## rutile-type tungsten dioxide, -1.2% biaxial strain in the (001) plane
PET-OMAD-S (machine-learned potential) results
energy relative to the unstrained cell: 5.663 meV/atom
mean in-plane stress, positive in tension: -6.809 GPa

## Li2BeSiO4 (Pc), +0.75% uniaxial strain along [010]
optB88-vdW results
energy relative to the unstrained cell: 0.279 meV/atom
uniaxial stress, positive in tension: 1.333 GPa

## MgCdS2 (P3m1), -3% uniaxial strain along [11-20]
DFT-PBEsol results
energy relative to the unstrained cell: 3.549 meV/atom
uniaxial stress, positive in tension: -1.549 GPa

## InGa5PAs5 (Cm), -1.5% biaxial strain in the (010) plane
MACE-MPA-0+D3(BJ) (machine-learned potential) results
energy relative to the unstrained cell: 4.589 meV/atom
mean in-plane stress, positive in tension: -2.091 GPa

## gamma-CuI (F-43m), -2.25% biaxial strain in the (111) plane, other dimensions held
PET-OMAD-S (machine-learned potential) results
energy relative to the unstrained cell: 9.887 meV/atom
mean in-plane stress, positive in tension: -2.788 GPa

## Ti5SiN8 (No. 216), +2% biaxial strain in the (001) plane
PET-MAD-S 1.6 (machine-learned potential) results
energy relative to the unstrained cell: 9.657 meV/atom
mean in-plane stress, positive in tension: 7.281 GPa

## Mn6FeNi7 (No. 123), -4.5% biaxial strain in the (001) plane, other dimensions held
DFT-PBE results
remark: doubtful
energy relative to the unstrained cell: 53.93 meV/atom

## CaMgHfGe2 (No. 65), -1% biaxial strain in the (001) plane
MACE-MPA-0 (machine-learned potential) results
energy relative to the unstrained cell: 1.623 meV/atom
mean in-plane stress, positive in tension: -1.262 GPa

## Ge2SSe, nanosheet, +4% uniaxial strain along a shortest lattice vector, other dimensions held
CHGNet 0.3.0 (machine-learned potential) results
remark: doubtful: it relaxed to a cell whose proportions differ from the given one's by over 8%
energy relative to the unstrained cell: 5.484 meV/atom
uniaxial stress, positive in tension: 0.875 N/m

## Sn4GeSe10 (No. 164), +2.4% uniaxial strain along [1-100]
MACE-MPA-0+D3(BJ) (machine-learned potential) results
energy relative to the unstrained cell: 3.268 meV/atom
uniaxial stress, positive in tension: 1.739 GPa

## tetragonal zirconia, +1.2% uniaxial strain along [110]
DFT-PBEsol results
energy relative to the unstrained cell: 1.968 meV/atom
uniaxial stress, positive in tension: 5.033 GPa

## L12 NiPt3 (No. 221), -1.2% biaxial strain in the (110) plane
MACE-MPA-0 (machine-learned potential) results
energy relative to the unstrained cell: 4.490 meV/atom
mean in-plane stress, positive in tension: -4.057 GPa

## Nb2AsP (No. 7), -1.5% biaxial strain in the (001) plane
DFT-PBEsol results
energy relative to the unstrained cell: 8.019 meV/atom
mean in-plane stress, positive in tension: -5.304 GPa

## In6TeSSe4 (No. 8), -2.4% biaxial strain in the (001) plane
PBE+D3(BJ) results
energy relative to the unstrained cell: 5.980 meV/atom
mean in-plane stress, positive in tension: -1.490 GPa

## GeSi2N4 (No. 74), -1.6% biaxial strain in the (001) plane
DFT-PBEsol results
energy relative to the unstrained cell: 8.057 meV/atom
mean in-plane stress, positive in tension: -9.153 GPa

## InGa3S4 (P3m1), +1.5% uniaxial strain along [1-100]
PBE+D3(BJ) results
energy relative to the unstrained cell: 1.308 meV/atom
uniaxial stress, positive in tension: 1.319 GPa